{"formula": "amorphous In-Ga-O with In:Ga = 1:2", "case": "O atom (bonded to 1 In and 2 Ga; 3.77 Å from the defect) at an O vacancy with one H 4.3 Å away (charge +1; as H on metal; the missing O was bonded to 1 In and 2 Ga; the metals nearest to the vacant site are Ga at 1.9 Å, In at 2.0 Å, Ga at 2.3 Å, In at 2.9 Å and Ga at 3.5 Å)", "xc": "DFT-r2SCAN", "remark": "not checked against measurements; a learned potential made the glass; without the cell's charged background, about 0.2 eV higher per unit of positive charge; with the core hole its sign may differ", "initial-state O 1s core-level shift (CLS) from the mean O binding energy in the defect-free film [eV]": -0.05, "initial-state ΔBE(O 1s) vs. the same atom without the defect [eV]": -0.10}
{"formula": "amorphous In-Ga-Zn oxide (In:Ga:Zn = 2:3:1)", "case": "O atom (bonded to 2 In and 1 Ga; 3.22 Å from the defect) at an O vacancy holding one H (charge -1; as H on metal; the missing O was bonded to 1 In, 1 Ga and 2 Zn; nearest metals Zn at 1.8 Å, Zn at 1.9 Å, Ga at 2.1 Å, In at 2.4 Å and In at 3.4 Å)", "xc": "DFT-r2SCAN", "remark": "not checked against measurements; a learned potential made the glass; metals trap two of the electrons, and in HSE06 such forms are almost never as stable as charge +1; without the cell's charged background, about 0.2 eV higher per unit of positive charge; with the core hole its sign may differ", "initial-state O 1s core-level shift (CLS) from the mean O binding energy in the defect-free film [eV]": -0.04, "initial-state ΔBE(O 1s) vs. the same atom without the defect [eV]": 0.10}